DFT results

With r2SCAN+rVV10, we obtain for the reaction [C2H3O2]* + MoO2Cl2 → Cl* + [C2H3O2]MoO2Cl* at a full inhibitor layer of acetic acid (bound by AcOH + OH* → C2H3O2* + H2O; 5.4 per nm²), less one molecule per cell, on amorphous Al2O3 with 7.2 OH per nm² (1.11 nm² cell) (remark: one patch of a glass that a learned potential made; the reference layer relaxed to a lower form; the slab has a lower form) a Bader charge of the reacting Al atom at the transition state of 2.57 e, a Bader charge of the reacting O atom at the transition state of -1.19 e, a Bader charge of the reacting Mo atom at the transition state of 2.58 e and a Bader charge of the reacting Cl atom at the transition state of -0.83 e.
With r2SCAN+rVV10, we obtain for the reaction O-H* + AlMe2(OiPr) → O-AlMe(OiPr)* + CH4 (AlMe2(OiPr) = isopropoxodimethylaluminium) at a full inhibitor layer of bis(dimethylamino)dimethylsilane (bound by SiMe2(NMe2)2 + H* → SiC4H12N* + C2H7N; 2.1 per nm²), less one molecule per cell, on a-SiO2 with a surface OH coverage of 4.1 per nm² (1.45 nm² cell) (remark: one patch of a glass that a learned potential made; the reference layer relaxed to a lower form; the slab has a lower form) a Bader charge of the reacting Al atom at the transition state of 2.49 e and a Bader charge of the reacting C atom at the transition state of -0.79 e.